Ti2In3FeO10 (P2_1) was studied in r2SCAN+U, where its maximum spin moment within an atomic sphere equals 3.92 Bohr magnetons and its relative energy of the lowest-lying non-altermagnetic spin structure (lowest altermagnet taken as zero) equals -1.2 meV per magnetic atom.
Within r2SCAN+rVV10, NpSc2Rb2Se6 (C2/m) is found to have a number of electrons in occupied 4p states per Se atom of 4.7 and a band center ε_4p − E_VBM of occupied Se states of -1.67 eV.
Ta3NpK2O12 (R-3m) was studied in r²SCAN, where its number of electrons in occupied 3p states per K atom equals 6.0, its band center ε_3p − E_VBM of occupied K states equals -12.39 eV, its number of electrons in occupied 6d states per Np atom equals 1.7, its band center ε_6d − E_VBM of occupied Np states equals -3.72 eV, its number of electrons in occupied 5f states per Np atom equals 3.5 and its band center ε_5f − E_VBM of occupied Np states equals -2.44 eV.
CsNiNpSe3 (P21/m) was studied in r2SCAN+rVV10, where its net magnetization equals 0.00 μB per atom.
Within r2SCAN+rVV10, PdLaSb2 (P4/nmm) is found to have an avg. Bader charge (La) of 1.53 e, an avg. Bader charge (Pd) of -0.59 e and an avg. Bader charge (Sb) of -0.47 e.
RbLiCoBr4 (P21/m) was studied in r2SCAN+U+rVV10 shifted to the HSE06 gap, where its refractive index for 589 nm light polarised parallel to the b-axis equals 1.76, its principal index of refraction at λ = 589 nm with vibration direction 16° from c equals 1.76 and its refractive index for 589 nm light polarised at an angle of 31° to the a-axis equals 1.80.
ZnPt2Ba4 (Cm) was studied in r²SCAN, where its average Bader volume per Ba atom equals 34.7 Å³, its average Bader volume per Pt atom equals 38.9 Å³ and its average Bader volume per Zn atom equals 40.2 Å³.
Within r²SCAN, Ru4Y3Ge13 (Pm-3n) is found to have a main component Vzz of the EFG tensor at Y of 8.61 ×10²¹ V/m², an EFG asymmetry parameter η at the Y site of 0.00, a main component Vzz of the EFG tensor at Ru of 2.67 ×10²¹ V/m², an EFG asymmetry parameter η at the Ru site of 0.00, a Ru quadrupolar coupling magnitude of 29.7 MHz and a highest Ru NQR frequency of 8.90 MHz.
PtCuBi2O6 (P2_1/c) was studied in r²SCAN, where its bulk modulus B0 equals 79 GPa.
ZnPtRh2Sc4 (R-3m) was studied in r²SCAN (remark: metallic, and in good metals electrons carry most of the heat), where its Pugh's ratio B/G equals 2.53, its longitudinal sound velocity equals 5.06 km/s, its transverse acoustic velocity equals 2.57 km/s, its mean acoustic wave velocity equals 2.88 km/s, its Debye temperature (ΘD) equals 332 K and its amorphous limit of the lattice thermal conductivity equals 0.85 W/(m K).
Rh2PdSe4 (C2/m) was studied in r²SCAN, where its average volume per atom equals 19.3 Å³/atom.
Within r²SCAN, Sc4Bi2PSe (P2/m) is found to have a ρλ figure of merit along the worst transport axis of 31.6 ×10⁻¹⁶ Ω m².